compound  space group  case  functional  isotropic component of the boron-11 hyperfine interaction [MHz]  ¹¹B anisotropic hyperfine constant b (A∥ = a + 2b) [MHz]  C$_Q$(¹¹B) [MHz]  net unpaired spin inside the atomic Voronoi polyhedron [electrons]
BN (boron nitride)  F$\bar{4}$3m  iron substituting for boron (Fe$_\text{B}$), charge 0, spin 5/2, about Td symmetry, nucleus: B with 4 N at 1.55 to 1.57 Å, 4.44 Å from the atom with the most spin, mean of 12 alike  DD-PBE0 on HSE06 geometries  -0.06  0.29  -0.10  0.000